Computed values

When a surface Ir atom (bonded to 9 Ir, and to As of the adsorbate; 1.2 Å below the adsorbate-free surface's top heavy atom) beside intact adsorbed AsH3 on (2×2) phase of fcc-site O on Ir(111) at 1/4 ML coverage (adsorbate coverage of 0.98 per nm²) is calculated with PBEsol ΔSCF on r²SCAN+rVV10 geometries (remark: its lab check passed, but had no case like this), the binding energy of the Ir 4f7/2 photoemission line (zero at the Fermi level, calibrated using one measured line) is 60.50 eV and the Ir 4f7/2 binding energy shift relative to the substrate peak is -0.30 eV.